ZnC4N4H2S6 in Pbcn | r²SCAN+rVV10 shifted to the HSE06 gap | refractive index at 589 nm for light polarized along a: 2.37 | index of refraction along b at a wavelength of 589 nm: 2.15 | refractive index along the c axis at 589 nm: 1.95
C16H10Br2F4N2 in P-1 | r²SCAN+rVV10 shifted to the HSE06 gap | refractive index nearly perpendicular to (100) at a wavelength of 589 nm: 1.64 | n (λ = 589 nm, E at 5° to b): 1.82 | refractive index at 589 nm nearly normal to the ab plane: 2.03
Er1 Rb3 Se6 Y2 in C2/m | r²SCAN+rVV10 shifted to the HSE06 gap | refractive index at 589 nm normal to the ab plane: 2.30 | index of refraction along b at a wavelength of 589 nm: 2.43 | refractive index at 589 nm for light polarized along a: 2.43
F6 Hg1 K1 Rb1 in P3m1 | r²SCAN shifted to the HSE06 gap | ordinary refractive index at 589 nm: 2.05 | refractive index along the c axis at 589 nm: 1.79
C2H6Cd in P21/c | r²SCAN+rVV10 shifted to the HSE06 gap | refractive index for 589 nm light polarised at an angle of 28° to the a-axis: 1.73 | refractive index at 589 nm at 56° to the c axis: 1.89 | index of refraction along b at a wavelength of 589 nm: 1.90
I4 Zr1 in C2/c | r²SCAN+rVV10 shifted to the HSE06 gap | refractive index at 589 nm nearly normal to the ab plane: 2.56 | index of refraction along b at a wavelength of 589 nm: 2.65 | refractive index for 589 nm light polarised at an angle of 6° to the a-axis: 2.66
LaAgSe2 in Cc | r²SCAN+rVV10 shifted to the HSE06 gap | refractive index for 589 nm light polarised at an angle of 53° to the a-axis: 2.84 | refractive index at 589 nm at 19° to the c axis: 2.95 | index of refraction along b at a wavelength of 589 nm: 2.96
Ce1 F6 Na1 Sr1 in P3 | r²SCAN+U shifted to the HSE06 gap | ordinary refractive index at 589 nm: 1.49 | refractive index along the c axis at 589 nm: 1.50
Cs1 O4 Pt1 Rb2 in Immm | r²SCAN shifted to the HSE06 gap | refractive index at 589 nm for light polarized along a: 1.82 | index of refraction along b at a wavelength of 589 nm: 2.65 | refractive index along the c axis at 589 nm: 2.51
Bi1 Ga1 O3 in Pnma | r²SCAN shifted to the HSE06 gap with spin–orbit coupling | refractive index at 589 nm for light polarized along a: 2.59 | index of refraction along b at a wavelength of 589 nm: 2.65 | refractive index along the c axis at 589 nm: 2.65
Mo1 O6 Sr2 Ti1 in C2/m | r²SCAN+U shifted to the HSE06 gap | refractive index for 589 nm light polarised at an angle of 8° to the a-axis: 2.62 | index of refraction along b at a wavelength of 589 nm: 2.66 | refractive index at 589 nm nearly normal to the ab plane: 2.86
Cs4 I1 O5 in I4 | r²SCAN+rVV10 shifted to the HSE06 gap | ordinary refractive index at 589 nm: 1.92 | refractive index along the c axis at 589 nm: 1.78
Cl2 Cr1 Hg1 in C2/m | r²SCAN+U+rVV10 shifted to the HSE06 gap | index of refraction for 589 nm light polarized perpendicular to the bc-plane: 2.10 | refractive index along the c axis at 589 nm: 2.36 | index of refraction along b at a wavelength of 589 nm: 2.65
As4 Cu1 H10 O16 in P-1 | r²SCAN+rVV10 shifted to the HSE06 gap | refractive index at 589 nm at 4° to the c axis: 1.61 | n (λ = 589 nm, E at 38° to b): 1.63 | refractive index for 589 nm light polarised at an angle of 39° to the a-axis: 1.67
In1 Mn1 S5 Sn2 in P21 | r²SCAN+rVV10 shifted to the HSE06 gap | refractive index at 589 nm at 17° to the c axis: 3.15 | refractive index for 589 nm light polarised at an angle of 11° to the a-axis: 3.23 | index of refraction along b at a wavelength of 589 nm: 3.26
C16H8F4I2N2O2 in P-1 | r²SCAN+rVV10 shifted to the HSE06 gap | refractive index for 589 nm light polarised at an angle of 39° to the a-axis: 1.57 | refractive index at 589 nm at 13° to the c axis: 1.93 | refractive index for 589 nm light polarised at an angle of 52° to the a-axis: 2.82
Br1 Cs2 I5 Pa1 in I4mm | r²SCAN+rVV10 shifted to the HSE06 gap | ordinary refractive index at 589 nm: 1.90 | refractive index along the c axis at 589 nm: 1.88
Br7 Se1 Ta3 in P3m1 | r²SCAN+rVV10 shifted to the HSE06 gap | ordinary refractive index at 589 nm: 2.33 | refractive index along the c axis at 589 nm: 2.76
Co1 Nb1 O7 Sr3 in Aea2 | r²SCAN+U shifted to the HSE06 gap | refractive index at 589 nm for light polarized along a: 2.27 | index of refraction along b at a wavelength of 589 nm: 2.27 | refractive index along the c axis at 589 nm: 2.17
ScPuI6 in C2/m | r²SCAN+rVV10 shifted to the HSE06 gap | n (λ = 589 nm, E at 3° to b): 2.10 | refractive index for 589 nm light polarised at an angle of 3° to the a-axis: 2.11 | refractive index along the c axis at 589 nm: 2.35
Ba5 N6 Si2 in P212121 | r²SCAN shifted to the HSE06 gap | refractive index at 589 nm for light polarized along a: 2.55 | index of refraction along b at a wavelength of 589 nm: 2.49 | refractive index along the c axis at 589 nm: 2.60
LiAtO3 in P63 | r²SCAN shifted to the HSE06 gap with spin–orbit coupling | ordinary refractive index at 589 nm: 2.47 | refractive index along the c axis at 589 nm: 2.22
Ca1 Mo1 N4 Sr2 in Pmn21 | r²SCAN shifted to the HSE06 gap | refractive index at 589 nm for light polarized along a: 2.42 | index of refraction along b at a wavelength of 589 nm: 2.41 | refractive index along the c axis at 589 nm: 2.37
Cs2PtBr4Cl2 in I4/mmm | r²SCAN+rVV10 shifted to the HSE06 gap | ordinary refractive index at 589 nm: 2.22 | refractive index along the c axis at 589 nm: 2.02
Ba1 In4 Te7 in Pmn21 | r²SCAN+rVV10 shifted to the HSE06 gap | refractive index at 589 nm for light polarized along a: 3.75 | index of refraction along b at a wavelength of 589 nm: 3.47 | refractive index along the c axis at 589 nm: 3.24
Ba2MnGaS5 in Cmc21 | r²SCAN+rVV10 shifted to the HSE06 gap | refractive index at 589 nm for light polarized along a: 2.60 | index of refraction along b at a wavelength of 589 nm: 2.70 | refractive index along the c axis at 589 nm: 2.61
H6 K1 N3 Sr1 in P21/c | r²SCAN shifted to the HSE06 gap | index of refraction along b at a wavelength of 589 nm: 1.62 | refractive index nearly perpendicular to (100) at a wavelength of 589 nm: 1.63 | refractive index at 589 nm at 3° to the c axis: 1.71
Cu1 F5 Na1 in C2/c | r²SCAN shifted to the HSE06 gap | index of refraction for 589 nm light polarized perpendicular to the bc-plane: 1.96 | index of refraction along b at a wavelength of 589 nm: 2.02 | refractive index along the c axis at 589 nm: 3.85
In1 S3 Si1 in C2/m | r²SCAN+rVV10 shifted to the HSE06 gap | index of refraction along b at a wavelength of 589 nm: 2.70 | refractive index at 589 nm at 20° to the c axis: 2.76 | refractive index for 589 nm light polarised at an angle of 21° to the a-axis: 2.89
O5 Sc2 Se1 in P21/c | r²SCAN shifted to the HSE06 gap | index of refraction along b at a wavelength of 589 nm: 1.90 | refractive index at 589 nm for light polarized along a: 1.93 | refractive index at 589 nm normal to the ab plane: 1.98
C13H17Cl2NO in P21 | r²SCAN+rVV10 shifted to the HSE06 gap | refractive index for 589 nm light polarised at an angle of 23° to the a-axis: 1.62 | refractive index at 589 nm at 10° to the c axis: 1.78 | index of refraction along b at a wavelength of 589 nm: 1.80
CuRhF6 in R-3 | r²SCAN shifted to the HSE06 gap | ordinary refractive index at 589 nm: 0.22 | refractive index along the c axis at 589 nm: 0.13